Computed values

crystal; symmetry; system; theory; result
GaAl6Sb7; P63; -; r²SCAN+rVV10; "mass per unit volume 4.42 g/cm^3; energy above the convex hull of competing phases 9 meV per atom; E_coh 3.44 eV/atom"
Li₂Al₂TiSi₃O₁₂; P2₁; -; DFT (r2SCAN); "mass per unit volume 3.03 g/cm^3; energy above the convex hull of competing phases 40 meV per atom; E_coh 6.20 eV/atom"
Sc₆Ta₃C₆S₂Br; P6₃/mmc; spin polarization neglected; DFT (r2SCAN); "mass per unit volume 6.88 g/cm^3; E_coh 6.84 eV/atom; electronic DOS g(E_F) 0.252 per eV per atom"
AlRuO₄; P2₁/c; -; DFT (r2SCAN); "mass per unit volume 5.43 g/cm^3; energy above the convex hull of competing phases 7 meV per atom; E_coh 5.53 eV/atom"
K₅AgPb₃I₁₂; Pm; -; DFT (r2SCAN); "mass per unit volume 3.96 g/cm^3; energy above the convex hull of competing phases 22 meV per atom; E_coh 2.61 eV/atom"
MnTi₂O₆; Cmmm; -; DFT (r2SCAN); "mass per unit volume 4.54 g/cm^3; energy above the convex hull of competing phases 25 meV per atom; E_coh 6.16 eV/atom"
MgZrN₂; Fd3̄m; -; DFT (r2SCAN); "mass per unit volume 5.18 g/cm^3; E_coh 5.84 eV/atom"
LuAg₃Sb₂S₆; R3̄; -; r²SCAN+rVV10; "mass per unit volume 5.03 g/cm^3; energy above the convex hull of competing phases 72 meV per atom; E_coh 3.79 eV/atom"